Computed values

Task: estimate the r2SCAN+D3(BJ)+SOC result for Be3Zn5S8 (P3m1).
Answer: computed band gap 3.32 eV

Task: estimate the r2SCAN+SOC result for GaCo2Ge (#225) (+3% biaxial strain in the (001) plane).
Answer: net moment 0.37 μB per atom

Q: What does PET-OMat-S (machine-learned potential) give for SnIn2S (#122) (+0.75% uniaxial strain along [110])?
A: The lowest optical phonon at the zone centre (negative if imaginary) is 32.72 cm⁻¹.

Task: estimate the rVV10 result for ordered PtSe1.2Te0.8 (#156) (at 2 GPa).
Answer: lowest optical phonon at the zone centre (negative if imaginary) 23.75 cm⁻¹

Q: What does r2SCAN+rVV10 give for MgThI2Br4 (C2/m)?
A: The hole mass (harmonic mean over directions) is 1.821 m_e.

Task: estimate the DFT-PBEsol result for PbGe12Si3 (#156).
Answer: lowest optical phonon at the zone centre (negative if imaginary) 23.78 cm⁻¹

Task: estimate the hybrid DFT (HSE06) result for MoTaNb2 (#12).
Answer: lowest optical phonon at the zone centre (negative if imaginary) 124.2 cm⁻¹

Task: estimate the DFT (r2SCAN) result for HfPt2 (Cmcm).
Answer: resistivity at 300 K 31.8 μΩ cm